With HSE06 hybrid DFT, we obtain for the O interstitial at SiO$_2$/4H-SiC interfaces on the two polar faces (0.6 Å into the amorphous SiO$_2$ from interface 2, the C face, (000-1), of 4H-SiC against SiO$_2$, bonded to 2 Si at charge 0, bonded to 2 Si at charge -2) (remark: one site in one model; includes a wider rearrangement of the stack; its rebonding leaves an atom further out short of a bond; the defect moves or rebonds away from this site; not converged with the cell's size; this method missed its lab check) a transition level above valence band of 4H-SiC (0/-2) of 2.79 eV, a transition level below conduction band of 4H-SiC (0/-2) of 0.34 eV, a transition level above valence band of amorphous SiO2 (0/-2) of 5.02 eV and a transition level below conduction band of amorphous SiO2 (0/-2) of 2.45 eV.